DFT results

[HSE06-D3(BJ)//r2SCAN+rVV10] amorphous SiO2 surface bearing 4.1 OH groups per nm², reaction OH* + imidazole → N2C3H3* + H2O, in-plane cell area 1.45 nm² (remark: r2SCAN+rVV10 missed its lab check on barriers; one patch of a glass that a learned potential made; the adsorbed and transition states count from slightly different forms of the surface; the reference surface relaxed to a lower form; the slab has a lower form): barrier height measured from the adsorbed state = 2.21 eV
[HSE06-D3(BJ)//r2SCAN+rVV10 with a ωB97M-V cluster correction] Si(111) surface with each topmost Si atom capped by a single CH3, etch step (*Si)3Si(CH3) + HF(g) + H2O(g) → (*Si)2SiF(CH3) + *SiH + H2O(g) (HF breaking the Si-Si back bond, with H2O as the proton's relay), A_cell = 1.15 nm² (remark: r2SCAN+rVV10 missed its lab check on barriers): barrier height ΔE‡ above the adsorbed pre-reaction complex = 3.37 eV, energy of the transition state with respect to the infinitely separated reactants = 2.78 eV, reverse activation energy relative to the adsorbed products = 2.89 eV